First-principles data

N12 run on inverse Heusler Mn2CoGa in F-43m, Al substituting for Co, 1 in 8 (remark: doubtful) finished: density of states within about 0.4 eV of the Fermi level = 0.678 states/eV per atom, spin polarisation near the Fermi level = 48.19 %, net spin moment of the cell = 16.01 μB, largest spin moment on one atom = 2.418 μB
DFT (PBEsol) run on tetragonal Pt₂MnTa in I4/mmm, no. 139, point defect Hf_Ta, site fraction 1/9 finished: density of states within about 0.4 eV of the Fermi level = 0.622 states/eV per atom, spin polarisation near the Fermi level = -20.93 %, net spin moment of the cell = 24.86 μB, largest spin moment on one atom = 2.978 μB
DFT (PBEsol) run on TiPtPd2 in P4/mmm (remark: doubtful: the average over energy may be far from the value at the Fermi level itself, and can even change the other way) finished: density of states within about 0.4 eV of the Fermi level = 0.696 states/eV per atom
hybrid DFT (HSE06) run on monoclinic In₅N₄P in Cm, no. 8, point defect O_N (site 4 of 4), site fraction 1/12 finished: density of states within about 0.4 eV of the Fermi level = 0.070 states/eV per atom
vdW-DF2 run on V4SiSb2 in C2/c finished: density of states within about 0.4 eV of the Fermi level = 0.859 states/eV per atom
TM run on hexagonal SnPt₃La₂ in P6₃/mmc, no. 194, neutral point defect Pt_Sn, 36-atom host supercell finished: density of states within about 0.4 eV of the Fermi level = 0.718 states/eV per atom
hybrid DFT (HSE06) run on ZnCu3Sn3SiP8 in C2 finished: density of states within about 0.4 eV of the Fermi level = 0.353 states/eV per atom
DFT (r2SCAN) run on ZrCo3Si2 in C2/m, neutral Si vacancy (7-fold site), 36-atom cell (remark: doubtful: the cells may be in different spin or electronic states, so their differences needn't come from the stated change) finished: density of states within about 0.4 eV of the Fermi level = 0.649 states/eV per atom